ordered Mg0.75Zn0.25Au(110) [No. 123] (6.9 Å thin film) was studied in PBEsol, where its electron work function equals 4.26 eV.
Co2Pt2NiAl(110) [No. 99] (7.6 Å thin film) was studied in PBEsol, where its electron work function equals 5.08 eV.
Within vdW-DF2, the (100) surface of Zr3Al2 [P42/mnm] (7.6 Å film) is found to have an electron work function of 3.95 eV.
TaNiB(001) [No. 63] (7.6 Å thin film) was studied in WC, where its electron work function equals 4.46 eV.
Within r²SCAN, a (110) film of Ca2PdAu (approximately 10 Å thick) is found to have an electron work function of 2.76 eV.
AuRhO2(10-10) [No. 194] (10.6 Å thin film) was studied in PBEsol, where its electron work function equals 4.96 eV.
The (110) surface of Zr4TiZn [P4/mmm] (6.5 Å film) was studied in PBEsol, where its electron work function equals 3.93 eV.
Nb4MoGe3(101) [No. 140] (4.5 Å thin film) was studied in PBEsol, where its electron work function equals 4.44 eV.
Within HSE06, Nb6Mo5Mn(001) [No. 71] (6.7 Å thin film) is found to have an electron work function of 4.75 eV.
Within HSE06, a (10-11) film of RhPt (around 9 Å thick, {533} surface in the parent cubic setting, substitutional Co on the outermost Pt sites) (remark: doubtful) is found to have an electron work function of 4.58 eV.
The (10-10) surface of MgIr2 [P63/mmc] (8.9 Å film) was studied in r2SCAN+SOC, where its electron work function equals 4.16 eV.
The (100) surface of AlSnS2 [I4/mcm] (7.8 Å film) was studied in PBEsol, where its electron work function equals 3.88 eV.
Within r²SCAN, Hf3RuCu2(110) [No. 123] (9.1 Å thin film) is found to have an electron work function of 4.17 eV.
Within HSE12s, La5IrGa2(100) [No. 55] (7.9 Å thin film) is found to have an electron work function of 2.50 eV.
YPo(001) [No. 225] (12.5 Å thin film) was studied in HISS, where its electron work function equals 3.27 eV.
Within HSE06, a (110) film of RhPt2Ni2Al5 (around 8 Å in thickness, indices relative to the ordered structure's axes, outermost Pt exchanged for Ir) is found to have an electron work function of 4.84 eV.
Within SOGGA, VPtB(001) [No. 63] (10.2 Å thin film) is found to have an electron work function of 4.56 eV.
The (001) surface of Sc2TiMnSi2 [P-4m2] (14.1 Å film) was studied in r²SCAN (remark: doubtful), where its electron work function equals 2.95 eV.
O substituting for N in a sheet of HfNAt (1 in 8) was studied in SOGGA (remark: doubtful), where its electron work function equals 3.21 eV.
LaPdCuSn2(010) [No. 11] (8.9 Å thin film) was studied in PBEsol, where its electron work function equals 4.07 eV.
Within HSE06, Al8Si(101) [No. 139] (7.2 Å thin film) is found to have an electron work function of 4.24 eV.
Within r²SCAN, the (100) surface of TaSiP [P4/nmm] (8.5 Å film) is found to have an electron work function of 4.71 eV.
Within N12, Ti4InGeC2(11-20) [No. 187] (6.2 Å thin film) is found to have an electron work function of 3.04 eV.
Pt4AgZn5(110) [No. 123] (8.0 Å thin film) was studied in HSE06 (remark: doubtful), where its electron work function equals 4.57 eV.